Simulation summary

At the DFT-r2SCAN level, Sr$_{2}$Bi$_{2}$O$_{5}$ [No. 62] shows a r2SCAN phonon thermal conductivity in the a direction at 300 K from Boltzmann transport theory of 1.81 W/mK, a BTE-calculated b-direction phonon thermal conductivity κ$_{ph}$ at 300 K in r2SCAN of 3.29 W/mK, a lattice thermal conductivity along [001] at 300 K obtained by solving the BTE with r2SCAN force constants of 3.84 W/mK, a phonon mean free path at 50% cumulative lattice thermal conductivity at 300 K (BTE, r2SCAN) of 44.4 nm, a κ$_{L}$ (avg., isotopically pure, 300 K, r2SCAN-BTE) of 2.99 W/mK and a four-phonon scattering rate of heat-carrying phonons normalized to their total rate at 300 K (Boltzmann equation, r2SCAN functional) of 5.9 %.

According to r2SCAN, for the best-conducting or the mean polarisation, K4NaAlP2 [Ibam] has a photon energy at which the interband ε$_{2}$ reaches 1 for the best-conducting or the mean polarization of 1.56 eV and a first plasmon energy E$_{p}$ (best-conducting or mean polarisation) of 1.29 eV.

At the DFT-r2SCAN level, Rb2GeH2 [P-1] shows a smallest unscreened plasma frequency for any polarisation direction of 0.96 eV, a maximum directional plasma frequency ω$_{p}$,max of 2.69 eV, a Drude plasma frequency for E ∥ a of 2.69 eV, a plasma frequency along the b axis of 1.54 eV, an ω$_{p}$,c of 1.12 eV and a r.m.s. velocity on the Fermi surface of 4.45 10⁵ m/s.

According to r2SCAN, of the electrons alone, at long wavelengths, Bi$_{2}$CdTe$_{4}$ [No. 166] has an optical anisotropy Δn of 0.531 and an index of refraction of 4.485.

According to rev-vdW-DF2, Rb$_{4}$Ba$_{3}$Bi(CO$_{3}$)$_{4}$SeF$_{3}$ [No. 25] has a formation energy of -2.2 eV per atom.

At the DFT-r2SCAN level, a (001) slab of Sr$_{2}$Pt$_{7}$AlAs$_{3}$ [No. 119] shows a surface formation energy of 1.1 J m-2.

At the r2SCAN+U level, Mg$_{2}$FeSbO$_{6}$ [No. 146] shows a phonon mean free path at 50% cumulative lattice thermal conductivity at 300 K (BTE, r2SCAN+U) of 69.4 nm and a r2SCAN+U BTE 4ph share of heat-carrying phonon scattering at T = 300 K of 3.0 %.

According to DFT-r2SCAN, Sc2BeSi3 [P6/mmm] (spin-orbit: if heavy) has an electrical resistivity of a square nanowire 8 nm wide at 300 K (r2SCAN, with any SOC correction) of 46.7 μΩ-cm and a density × phonon-limited electrical resistivity at 300 K of 67.5 μΩ cm g/cm³.